DFT results

Within DFT (LDA), InGa2BAs2P2 (Cm) (remark: doubtful: it includes the strain energy of another functional's geometry) is found to have an enthalpy of formation of -0.12 eV atom⁻¹.

Within r2SCAN+SOC, ScNb3Zr2 (P-62m) is found to have an enthalpy of formation of 0.23 eV atom⁻¹.

Lu2SiS (R-3m) was studied in DFT-HSE06, where its enthalpy of formation equals -1.43 eV atom⁻¹.

Within DFT-HSE06, PbSnS2 (C2/m) is found to have an enthalpy of formation of -0.46 eV atom⁻¹.

TiPdNiSi (F-43m) was studied in OFR2, where its enthalpy of formation equals -0.55 eV atom⁻¹.

SnTeS4 (P2/m) was studied in HSE06+D3(BJ), where its enthalpy of formation equals -0.26 eV atom⁻¹.

MgBeGe2Sb4 (I-4) was studied in MACE-MPA-0 (machine-learned potential), where its enthalpy of formation equals 0.03 eV atom⁻¹.

Cs3ClI2 (P-3m1) was studied in MACE-MPA-0 (machine-learned potential), where its enthalpy of formation equals -1.80 eV atom⁻¹.